First-principles data

| Crystal | Symmetry | Method | Result |
|---|---|---|---|
| Y₂Zn₁₅Al₂ intermetallic | R3̄m | DFT (PBEsol) | minimum eigenvalue of the electron-phonon resistivity tensor ρ_e-ph at room temperature 12.16 μΩ-cm; electrical resistivity anisotropy ratio (max/min) 1.51; electron-phonon resistivity at 77 K in the Ziman approximation 2.63 μΩ-cm; phonon-limited TCR at room temperature 0.358 % per K; Drude relaxation time at room temperature 17.4 fs; plasma frequency (PBEsol) 4.24 eV |
| Na₁₄Cu₇Ti₅Sn₂O₂₈ | P1̄ | r²SCAN+U | B_0 111 GPa |